reaction AlH(N(CH3)3)* → Al(N(CH3)3)* + H* on Al-terminated θ-CuAl2(001)
functional: RPBE//rev-vdW-DF2
remark: the surface itself rearranges
activation energy from the adsorbed reactant: 0.39 eV

H at an interstitial site in amorphous In-Ga-Zn oxide (In:Ga:Zn = 2:1:3 at. ratio), realization no. 1 of the 162-atom cell, electron chemical potential at the CBM, atomic reference ½H₂
functional: HSE
remark: a learned potential made the glass; not checked against measurements; includes a lasting rearrangement of the glass
minimum formation energy across sites in the -1 charge state (O–H configuration with two electrons trapped nearby): 0.45 eV

amorphous InGaZnO4 of low density (5.53 g/cm³), O atom (bonded to 2 In, 1 Ga and 1 Zn at 1.95 to 2.37 Å), defect-free, quenched sample 7
functional: r2SCAN with semicore states
remark: such values missed their lab check; a learned potential made the glass
¹⁷O quadrupole coupling constant (C_Q): 2.88 MHz

gaseous GeO(OH)⁺, singlet, cation of: hydroxooxogermanium
functional: ωB97X-D3(BJ)
net Hirshfeld charge on the Ge atom: 1.11 e
partial charge (Hirshfeld) of the lone O on central Ge: -0.21 e
OH group charge (Hirshfeld): 0.10 e